Q: What does HSE06 give for interstitial O near the interface of ZrO2/SiO2 on Si(001) (0.2 Å into the amorphous SiO2 from interface 3, the second interface of SiO2 with ZrO2, bonded to 1 O + 2 Zr at charge 0, bonded to 2 Zr at charge -2) (remark: one site in one model)?
A: The net spin moment (charge state 0) is 0.00 μB, the length of the O atom's shortest bond, to O (charge state 0) is 1.446 Å and the intrinsic atomic orbital (IAO) charge of the O atom (charge state 0) is -0.41 e.

Task: estimate the HSE06 result for nitrogen on the oxygen site with added hydrogen near the interface of a-HfO2 on a-InGa3Zn2O8 (at a depth of 0.6 Å in amorphous InGa3Zn2O8 from interface 1) (remark: one site in one model; the passivant doesn't stay bonded at the defect).
Answer: net spin moment (charge state +4) 0.00 μB

Q: What does HSE06 give for interstitial O near the interface of SiO2 on 4H-SiC(11-20) (1.7 Å into the 4H-SiC from interface 2, bonded to 3 Si at charge +2, bonded to 1 C + 1 Si at charge -2) (remark: one site in one model)?
A: The net spin moment (charge state -2) is 0.00 μB, the length of the O atom's shortest bond, to C (charge state -2) is 1.429 Å and the intrinsic atomic orbital (IAO) charge of the O atom (charge state -2) is -0.66 e.

Q: What does HSE06 give for a V_Si-2H complex near the Si4O5N2/Si(001) interface (z = 1.0 Å into Si, with z = 0 at interface 1) (remark: one site in one model)?
A: The net spin moment (charge state -1) is 1 μB and the largest Hirshfeld spin of one atom, on Si (charge state -1) is 0.43 μB.

Q: What does HSE06 give for an O vacancy with 2 N in place of 2 O beside it near the interface of amorphous Al2O3 on β-Ga2O3(-201) (at a depth of 1.1 Å in amorphous Al2O3 from interface 1) (remark: one site in one model; involves a charge at which two N have bonded as N2 or its anion; the defect moves or rebonds away from this site)?
A: The net spin moment (charge state +2) is 0.00 μB.

Task: estimate the HSE06 result for NH2 on Te's site in free-standing monolayer 2H-MoTe2 (remark: such sites, shapes and spins missed their lab check).
Answer: net spin moment (charge +1) 0.0 μB and net spin moment (charge 0) 1 μB

Task: estimate the HSE06 result for oxygen vacancy with incorporated hydrogen near the interface between amorphous La2O3 and the amorphous HfO2 beneath it (at a depth of 0.5 Å in amorphous HfO2 from interface 1) (remark: one site in one model; the passivant doesn't stay bonded at the defect).
Answer: net spin moment (charge state +2) 1 μB, length of the H atom's shortest bond, to O (charge state +2) 0.992 Å, intrinsic atomic orbital (IAO) charge of the H atom (charge state +2) 0.32 e and largest Hirshfeld spin of one atom, on Hf (charge state +2) 0.41 μB

Q: What does HSE06 give for O_i near the a-HfO2/a-In2O3 interface (distance to interface 2 = 3.4 Å, in a-HfO2, local coordination 3 Hf + 1 O at q = 0, 3 Hf at q = -2) (remark: one site in one model)?
A: The net spin moment (charge state 0) is 0.00 μB, the length of the O atom's shortest bond, to O (charge state 0) is 1.447 Å and the intrinsic atomic orbital (IAO) charge of the O atom (charge state 0) is -0.38 e.

Q: What does HSE06 give for the H-decorated V_O near the interface between amorphous SiO2 and the (-201) face of β-Ga2O3 (1.0 Å into β-Ga2O3 from interface 1) (remark: one site in one model)?
A: The net spin moment (charge state +1) is 0.00 μB, the length of the H atom's shortest bond, to Si (charge state +1) is 1.494 Å and the intrinsic atomic orbital (IAO) charge of the H atom (charge state +1) is -0.23 e.

Q: What does HSE06 give for nitrogen on the oxygen site near the interface of SiO2 on polar-face GaN (SiO2/GaN interface #2 (N-polar, (000-1)), 6.0 Å on the amorphous SiO2 side, bonded to 2 Si) (remark: one site in one model)?
A: The net spin moment (charge state +3) is 0.00 μB, the length of the N atom's shortest bond, to O (charge state +3) is 1.188 Å and the intrinsic atomic orbital (IAO) charge of the N atom (charge state +3) is -0.15 e.

Task: estimate the r2SCAN+rVV10 result for one Se atom on free-standing monolayer 1H-MoS2 lacking two S atoms, one from each face and as near each other as possible (at the saddle point for passage through the sheet) (remark: bonds of the sheet break open).
Answer: net spin moment 2 μB

Task: estimate the HSE06 result for Ga_i near the a-Al2O3/a-InGaZn4O7 interface (depth of 4.6 Å in amorphous Al2O3 from interface 2, 4 O neighbor(s) in charge state +3, 1 O neighbor(s) in charge state +1) (remark: one site in one model).
Answer: net spin moment (charge state +1) 0.00 μB, length of the Ga atom's shortest bond, to O (charge state +1) 2.074 Å and intrinsic atomic orbital (IAO) charge of the Ga atom (charge state +1) 0.53 e